At the r²SCAN level, Sr3Al2WO9 (space group P-3m1) (at 300 K) shows a lattice thermal conductivity of 8.4 W/(m K), an isotopically pure lattice thermal conductivity of 8.4 W/(m K), a lattice thermal conductivity in 100 nm grains of 6.2 W/(m K), a lattice thermal diffusivity of 3.0 mm²/s, an isochoric heat capacity of 2.77 MJ/(m³ K) and a heat capacity weighted anharmonic linewidth percent of frequency of 1.8. At the r2SCAN+rVV10 level, CaYAsSe (space group R3m) (at 600 K) shows a lattice thermal conductivity of 4.4 W/(m K), an isotopically pure lattice thermal conductivity of 4.5 W/(m K), a lattice thermal conductivity in 100 nm grains of 3.5 W/(m K), a lattice thermal diffusivity of 2.7 mm²/s, an isochoric heat capacity of 1.61 MJ/(m³ K) and a heat capacity weighted anharmonic linewidth percent of frequency of 1.6. At the r²SCAN level, MgGa$_4$O$_7$ (space group C2/c) (at 600 K) shows a lattice thermal conductivity of 3.4 W/(m K), an isotopically pure lattice thermal conductivity of 3.4 W/(m K), a lattice thermal conductivity in 100 nm grains of 2.8 W/(m K), a lattice thermal diffusivity of 1.1 mm²/s, an isochoric heat capacity of 3.08 MJ/(m³ K) and a heat capacity weighted anharmonic linewidth percent of frequency of 3.2. At the r²SCAN level, Ba$_3$P$_3$N$_7$ (space group P2/c) (at 600 K) shows a lattice thermal conductivity (a) of 3.5 W/(m K), a lattice thermal conductivity (b) of 1.8 W/(m K) and a lattice thermal conductivity (c) of 4.9 W/(m K). According to r2SCAN+rVV10, Cd2Zn2TeSe3 (space group C2) (at 300 K) has a lattice thermal conductivity of 4.8 W/(m K), an isotopically pure lattice thermal conductivity of 4.9 W/(m K), a lattice thermal conductivity in 100 nm grains of 2.4 W/(m K), a lattice thermal diffusivity of 3.2 mm²/s, an isochoric heat capacity of 1.49 MJ/(m³ K) and a heat capacity weighted anharmonic linewidth percent of frequency of 1.9. At the r²SCAN level, PrYbS3 (space group Cmcm) (at 600 K) (remark: metallic, and in good metals electrons carry most of the heat; the lattice part leaves out scattering by electrons, so may be too high) shows a lattice thermal conductivity (a) of 2.1 W/(m K), a lattice thermal conductivity (b) of 1.1 W/(m K) and a lattice thermal conductivity (c) of 1.1 W/(m K). At the r²SCAN level, MgVO(AsO4) (space group P212121) (at 300 K) shows a lattice thermal conductivity of 1.6 W/(m K), an isotopically pure lattice thermal conductivity of 1.6 W/(m K), a lattice thermal conductivity in 100 nm grains of 1.5 W/(m K), a lattice thermal diffusivity of 0.68 mm²/s, an isochoric heat capacity of 2.36 MJ/(m³ K) and a heat capacity weighted anharmonic linewidth percent of frequency of 3.4. According to r²SCAN, weberite-type Gd$_3$NbO$_7$ (space group C222$_1$) (at 300 K) has a lattice thermal conductivity (a) of 1.6 W/(m K), a lattice thermal conductivity (b) of 2.0 W/(m K) and a lattice thermal conductivity (c) of 3.0 W/(m K). At the r²SCAN level, MgZnTi2O6 (space group R3) (at 600 K) shows a lattice thermal conductivity (a) of 3.6 W/(m K), a lattice thermal conductivity (b) of 3.6 W/(m K) and a lattice thermal conductivity (c) of 3.1 W/(m K). According to r²SCAN, ordered GaAs$_{0.75}$P$_{0.25}$ (space group P-43m) (at 600 K) has a lattice thermal conductivity of 17 W/(m K), an isotopically pure lattice thermal conductivity of 17 W/(m K), a lattice thermal conductivity in 100 nm grains of 7.7 W/(m K), a lattice thermal diffusivity of 9.3 mm²/s, an isochoric heat capacity of 1.83 MJ/(m³ K) and a heat capacity weighted anharmonic linewidth percent of frequency of 1.4. According to r²SCAN, SrTm$_2$O$_4$ (space group Pnma) (at 300 K) has a lattice thermal conductivity of 6.1 W/(m K), an isotopically pure lattice thermal conductivity of 6.1 W/(m K), a lattice thermal conductivity in 100 nm grains of 4.2 W/(m K), a lattice thermal diffusivity of 2.5 mm²/s, an isochoric heat capacity of 2.47 MJ/(m³ K) and a heat capacity weighted anharmonic linewidth percent of frequency of 2.2. At the r²SCAN level, SrB2S4 (space group Cccm) (at 300 K) shows a lattice thermal conductivity (a) of 18 W/(m K), a lattice thermal conductivity (b) of 4.1 W/(m K) and a lattice thermal conductivity (c) of 3.9 W/(m K). At the r2SCAN+U level, CaFe$_2$(P$_2$O$_7$)$_2$ (space group P-1) (at 600 K) shows a lattice thermal conductivity (a) of 1.7 W/(m K), a lattice thermal conductivity (b) of 1.9 W/(m K) and a lattice thermal conductivity (c) of 1.5 W/(m K). At the r2SCAN+rVV10 level, InSiS$_3$ (space group C2/m) (at 300 K) shows a lattice thermal conductivity of 2.8 W/(m K), an isotopically pure lattice thermal conductivity of 2.8 W/(m K), a lattice thermal conductivity in 100 nm grains of 2.2 W/(m K), a lattice thermal diffusivity of 1.7 mm²/s, an isochoric heat capacity of 1.64 MJ/(m³ K) and a heat capacity weighted anharmonic linewidth percent of frequency of 2.6. According to r²SCAN, V$_4$Co$_5$Sb$_5$ (space group I-4) (at 300 K) has a lattice thermal conductivity (a) of 12 W/(m K), a lattice thermal conductivity (b) of 12 W/(m K) and a lattice thermal conductivity (c) of 14 W/(m K). According to r2SCAN+rVV10, La2NI3 (space group C2/m) (at 600 K) has a lattice thermal conductivity (b) of 1.4 W/(m K). At the r²SCAN level, MgPtSc2O6 (space group R-3) (at 300 K) shows a lattice thermal conductivity (a) of 12 W/(m K), a lattice thermal conductivity (b) of 12 W/(m K) and a lattice thermal conductivity (c) of 14 W/(m K). At the r²SCAN level, LaAsP$_4$ (space group P2$_1$/m) (at 600 K) shows a lattice thermal conductivity of 2.1 W/(m K), an isotopically pure lattice thermal conductivity of 2.1 W/(m K), a lattice thermal conductivity in 100 nm grains of 1.5 W/(m K), a lattice thermal diffusivity of 1.2 mm²/s, an isochoric heat capacity of 1.73 MJ/(m³ K) and a heat capacity weighted anharmonic linewidth percent of frequency of 2.7. At the r²SCAN level, CaAgAsO$_4$ (space group Cmcm) (at 300 K) shows a lattice thermal conductivity (a) of 2.4 W/(m K), a lattice thermal conductivity (b) of 2.1 W/(m K) and a lattice thermal conductivity (c) of 4.4 W/(m K). At the r²SCAN level, KZn4SbO7 (space group P63mc) (at 600 K) shows a lattice thermal conductivity (a) of 2.4 W/(m K), a lattice thermal conductivity (b) of 2.4 W/(m K) and a lattice thermal conductivity (c) of 2.2 W/(m K). At the r²SCAN level, ordered Cu$_3$Ta$_{0.5}$Nb$_{0.5}$Se$_4$ (space group F-43m) (at 300 K) shows a lattice thermal conductivity of 5.8 W/(m K), an isotopically pure lattice thermal conductivity of 5.8 W/(m K), a lattice thermal conductivity in 100 nm grains of 2.4 W/(m K), a lattice thermal diffusivity of 3.4 mm²/s, an isochoric heat capacity of 1.72 MJ/(m³ K) and a heat capacity weighted anharmonic linewidth percent of frequency of 1.9. At the r2SCAN+rVV10 level, MgMnIn$_4$Se$_8$ (space group R3m) (at 300 K) shows a lattice thermal conductivity of 2.9 W/(m K), an isotopically pure lattice thermal conductivity of 2.9 W/(m K), a lattice thermal conductivity in 100 nm grains of 1.5 W/(m K), a lattice thermal diffusivity of 1.9 mm²/s, an isochoric heat capacity of 1.55 MJ/(m³ K) and a heat capacity weighted anharmonic linewidth percent of frequency of 3.0. According to r²SCAN, HfZr3O8 (space group I-42m) (at 300 K) has a lattice thermal conductivity (a) of 3.9 W/(m K), a lattice thermal conductivity (b) of 3.9 W/(m K) and a lattice thermal conductivity (c) of 3.0 W/(m K). According to r2SCAN+U, Sr$_2$Co(BO$_3$)$_2$ (space group C2/m) (at 600 K) has a lattice thermal conductivity of 2.0 W/(m K), an isotopically pure lattice thermal conductivity of 2.1 W/(m K), a lattice thermal conductivity in 100 nm grains of 1.8 W/(m K), a lattice thermal diffusivity of 0.65 mm²/s, an isochoric heat capacity of 3.16 MJ/(m³ K) and a heat capacity weighted anharmonic linewidth percent of frequency of 4.8. At the r²SCAN level, BaSrSi (space group Pnma) (at 300 K) shows a lattice thermal conductivity of 1.2 W/(m K), an isotopically pure lattice thermal conductivity of 1.2 W/(m K), a lattice thermal conductivity in 100 nm grains of 0.94 W/(m K), a lattice thermal diffusivity of 1.1 mm²/s, an isochoric heat capacity of 1.11 MJ/(m³ K) and a heat capacity weighted anharmonic linewidth percent of frequency of 3.0. According to r²SCAN, hexagonal dysprosium oxide (at 300 K) has a lattice thermal conductivity (a) of 6.0 W/(m K), a lattice thermal conductivity (b) of 6.0 W/(m K) and a lattice thermal conductivity (c) of 5.6 W/(m K). At the r²SCAN level, Ba$_2$ZnSc(BO$_3$)$_3$ (space group P-1) (at 300 K) shows a lattice thermal conductivity of 2.4 W/(m K), an isotopically pure lattice thermal conductivity of 2.4 W/(m K), a lattice thermal conductivity in 100 nm grains of 1.7 W/(m K), a lattice thermal diffusivity of 1.1 mm²/s, an isochoric heat capacity of 2.15 MJ/(m³ K) and a heat capacity weighted anharmonic linewidth percent of frequency of 2.5. According to r²SCAN, Sc$_2$WO$_6$ (space group P4$_2$/mnm) (at 300 K) has a lattice thermal conductivity (a) of 10 W/(m K), a lattice thermal conductivity (b) of 10 W/(m K) and a lattice thermal conductivity (c) of 9.5 W/(m K). At the r2SCAN+rVV10 level, ordered Ba$_{0.75}$Ca$_{0.25}$S (space group Cmmm) (at 300 K) shows a lattice thermal conductivity of 3.9 W/(m K), an isotopically pure lattice thermal conductivity of 3.9 W/(m K), a lattice thermal conductivity in 100 nm grains of 2.2 W/(m K), a lattice thermal diffusivity of 3.0 mm²/s, an isochoric heat capacity of 1.31 MJ/(m³ K) and a heat capacity weighted anharmonic linewidth percent of frequency of 3.2. At the r²SCAN level, tantalum pentoxide (space group C2/m) (at 300 K) shows a lattice thermal conductivity (a) of 6.6 W/(m K), a lattice thermal conductivity (b) of 9.3 W/(m K) and a lattice thermal conductivity (c) of 18 W/(m K). As measured, Ta2O5 (phase not stated) has a thermal conductivity of 0.2 W/(m K) (thin film coating, photothermal displacement) and a thermal conductivity of 0.12 W/(m K) (cross-plane, 0.5-2.0 um sputtered film on silicon). At the r²SCAN level, Li6WN4 (space group P42/nmc) (at 600 K) shows a lattice thermal conductivity of 4.4 W/(m K), an isotopically pure lattice thermal conductivity of 4.5 W/(m K), a lattice thermal conductivity in 100 nm grains of 3.4 W/(m K), a lattice thermal diffusivity of 1.2 mm²/s, an isochoric heat capacity of 3.80 MJ/(m³ K) and a heat capacity weighted anharmonic linewidth percent of frequency of 3.9. At the r²SCAN level, scandium(III) selenide (space group Immm) (at 300 K) shows a lattice thermal conductivity (a) of 9.5 W/(m K), a lattice thermal conductivity (b) of 7.8 W/(m K) and a lattice thermal conductivity (c) of 4.8 W/(m K).